TiSn3S8 (space group P3m1, no. 156), chlorine atom occupying a sulfur lattice site (Cl_S) (site 7 of 8), 1 in 24 by r2SCAN+rVV10 (remark: doubtful) => total spin moment ms of the cell 0.297 Bohr magnetons, max. atomic spin moment ms 0.065 Bohr magnetons
Fr2RbGaF6 (space group Fm-3m, no. 225), germanium atom occupying a gallium lattice site (Ge_Ga), 1 in 4 by GGA-PBEsol (remark: doubtful: the cell isn't fully relaxed) => total spin moment ms of the cell 0.753 Bohr magnetons, max. atomic spin moment ms 0.214 Bohr magnetons
Cs4AuHCl2 (space group P2/m, no. 10), oxygen atom occupying a chlorine lattice site (O_Cl) (site 1 of 2), 1 in 8 by GGA-PBEsol => total spin moment ms of the cell 1 Bohr magnetons, max. atomic spin moment ms 0.593 Bohr magnetons
Rb3IrO4 (space group I4/mmm, no. 139), rhodium atom occupying an iridium lattice site (Rh_Ir), 1 in 4 by r2SCAN+D3(BJ) => total spin moment ms of the cell 8 Bohr magnetons, max. atomic spin moment ms 0.932 Bohr magnetons
La3SbO3 (space group C2/m, no. 12), germanium atom occupying an antimony lattice site (Ge_Sb), 16.7% Ge by r²SCAN (remark: doubtful) => total spin moment ms of the cell 0.333 Bohr magnetons, max. atomic spin moment ms 0.078 Bohr magnetons
In2Ga6AsSb7 (space group Cm, no. 8), neutral gallium vacancy (V_Ga) (site 5 of 6), 48-atom cell by GGA-PBEsol (remark: doubtful: the moment doesn't fit the electron count, so bands are partly filled on this k-mesh) => total spin moment ms of the cell 0.778 Bohr magnetons, max. atomic spin moment ms 0.083 Bohr magnetons
NaIn2BiI6 (space group R3, no. 146), neutral iodine vacancy (V_I) (site 1 of 2), 30-atom cell by GGA-PBEsol => total spin moment ms of the cell 1 Bohr magnetons, max. atomic spin moment ms 0.424 Bohr magnetons
HBiSe2O6, neutral selenium vacancy (V_Se) (site 1 of 2) in a sheet, 30-atom cell by r2SCAN+D3(BJ) => total spin moment ms of the cell 2 Bohr magnetons, max. atomic spin moment ms 0.653 Bohr magnetons